With SevenNet-l3i5 (machine-learned potential), we obtain for Cu6ZnCdSn4O12 (I4mm) (remark: doubtful: it includes the strain energy of another functional's geometry) a mixing enthalpy with respect to P4mm Cu$_3$CdSn$_2$O$_6$ and P4mm Cu$_3$ZnSn$_2$O$_6$ of -2.257 meV/atom.